First-principles data

formula & system & method & remark & result \\
\hline
amorphous In-Zn oxide (In:Zn = 1:1) & O atom (bonded to 2 In and 2 Zn at 2.01 to 2.36 Å), defect-free, quenched sample 5 & r2SCAN meta-GGA & such values missed their lab check; a learned potential made the glass & electric quadrupole coupling constant C_Q of the O-17 nucleus 2.09 MHz; EFG asymmetry parameter η 0.24 \\
amorphous In-Ga-Zn oxide (In:Ga:Zn = 5:1:3) & O atom (bonded to 2 In and 1 Zn; to 3 In and 1 Zn without the defect; 3.88 Å from the defect) at interstitial H (charge +1; as a hydroxyl; nearest metals Zn at 2.4 Å, Ga at 2.4 Å, In at 2.4 Å, In at 2.5 Å and Zn at 2.6 Å) & HSE06 on r2SCAN geometries & such values missed their lab check; a learned potential made the glass & electric quadrupole coupling constant C_Q of the O-17 nucleus 4.16 MHz \\
In$_{2}$O$_{3}$ (amorphous) & O atom (bonded to 4 In; 3.28 Å from the defect) at interstitial H (charge +1; as a hydroxyl; nearest metals In at 2.4 Å, In at 2.6 Å, In at 2.7 Å, In at 2.9 Å and In at 3.0 Å) & HSE06 on r2SCAN geometries & such values missed their lab check; a learned potential made the glass & electric quadrupole coupling constant C_Q of the O-17 nucleus 3.47 MHz \\
amorphous In-Ga-Zn-O (In:Ga:Zn = 3:1:1) & O atom (bonded to 4 In; 3.17 Å from the defect) at an O vacancy (charge +2; the missing O was bonded to 2 In and 1 Ga; nearest metals Ga at 2.1 Å, In at 2.2 Å, In at 2.3 Å, In at 3.1 Å and Zn at 3.4 Å) & LAK on r2SCAN geometries & such values missed their lab check; a learned potential made the glass & electric quadrupole coupling constant C_Q of the O-17 nucleus 1.51 MHz \\
gallium zinc oxide (amorphous, 1 Ga per 2 Zn) & O atom (bonded to 1 Ga and 2 Zn; 3.46 Å from the defect) at an O vacancy (charge 0; the missing O was bonded to 4 Zn; nearest metals Zn at 1.5 Å, Zn at 1.6 Å, Zn at 1.9 Å, Zn at 2.2 Å and Zn at 3.1 Å) & HSE06 on r2SCAN geometries & such values missed their lab check; a learned potential made the glass & electric quadrupole coupling constant C_Q of the O-17 nucleus 5.14 MHz \\
amorphous In-Zn oxide (In:Zn = 2:1) & O atom (bonded to 4 In; 3.16 Å from the defect) at an O vacancy holding one H (charge +1; as H on metal; the missing O was bonded to 4 In; nearest metals In at 1.9 Å, In at 2.4 Å, In at 2.4 Å, In at 2.8 Å and Zn at 3.5 Å) & HSE06 on r2SCAN geometries & such values missed their lab check; a learned potential made the glass & electric quadrupole coupling constant C_Q of the O-17 nucleus -2.61 MHz \\
amorphous In-Ga-Zn-O (In:Ga:Zn = 2:1:3) & O atom (bonded to 1 In and 3 Zn; 3.66 Å from the defect) at an O vacancy (charge +2; the missing O was bonded to 3 In and 1 Zn; nearest metals In at 2.1 Å, In at 2.4 Å, In at 2.7 Å, Zn at 2.8 Å and Zn at 3.4 Å) & r2SCAN meta-GGA & such values missed their lab check; a learned potential made the glass; includes a lasting rearrangement of the glass; the sign means little, as η is near 1 & electric quadrupole coupling constant C_Q of the O-17 nucleus 2.46 MHz; EFG asymmetry parameter η 0.93 \\
amorphous In-Ga-Zn-O (In:Ga:Zn = 3:2:1) & O atom (bonded to 3 In and 1 Zn; 2.56 Å from the defect) at an O vacancy holding one H (charge +1; as H on metal; the missing O was bonded to 1 In, 1 Ga and 2 Zn; nearest metals Ga at 1.9 Å, Zn at 2.3 Å, In at 2.5 Å, Zn at 2.6 Å and Ga at 3.2 Å) & r2SCAN meta-GGA & such values missed their lab check; a learned potential made the glass; includes a lasting rearrangement of the glass & electric quadrupole coupling constant C_Q of the O-17 nucleus -2.96 MHz; EFG asymmetry parameter η 0.28 \\
indium zinc oxide (amorphous, 1 In per 3 Zn) & O atom (bonded to 1 In and 3 Zn; 3.45 Å from the defect) at an O vacancy (charge 0; the missing O was bonded to 1 In and 3 Zn; nearest metals In at 1.7 Å, Zn at 1.8 Å, Zn at 2.1 Å, Zn at 2.5 Å and In at 3.3 Å) & HSE06 on r2SCAN geometries & such values missed their lab check; a learned potential made the glass; it may ionize in a larger cell & electric quadrupole coupling constant C_Q of the O-17 nucleus 2.29 MHz \\
amorphous In-Ga-Zn-O (In:Ga:Zn = 5:1:6) & O atom (bonded to 4 Zn at 1.96 to 2.04 Å), defect-free, quenched sample 6 & r2SCAN meta-GGA & such values missed their lab check; a learned potential made the glass & electric quadrupole coupling constant C_Q of the O-17 nucleus -2.47 MHz; EFG asymmetry parameter η 0.80 \\
indium zinc oxide (amorphous, 1 In per 2 Zn) & O atom (bonded to 2 In and 2 Zn; 3.86 Å from the defect) at interstitial H (charge +1; as a hydroxyl; nearest metals Zn at 2.4 Å, Zn at 2.4 Å, Zn at 2.5 Å, Zn at 2.6 Å and In at 2.6 Å) & HSE06 on r2SCAN geometries & such values missed their lab check; a learned potential made the glass & electric quadrupole coupling constant C_Q of the O-17 nucleus 2.55 MHz \\
amorphous Ga-Zn oxide (Ga:Zn = 5:1) & O atom (bonded to 2 Ga and 1 Zn; 3.45 Å from the defect) at interstitial H (charge +1; as a hydroxyl; nearest metals Ga at 2.5 Å, Ga at 2.6 Å, Ga at 3.1 Å, Ga at 3.4 Å and Ga at 3.5 Å) & HSE06 on r2SCAN geometries & such values missed their lab check; a learned potential made the glass & electric quadrupole coupling constant C_Q of the O-17 nucleus 6.24 MHz \\